Task: estimate the DFT-r2SCAN result for SrMn2ScAsO3 (space group I4mm) (remark: not an altermagnet).
Answer: current spin polarization along the optimal direction 0.00 %, maximal altermagnetic spin-splitting energy 0.00 eV and average altermagnetic (AM) splitting of opposite-spin bands 0.000 eV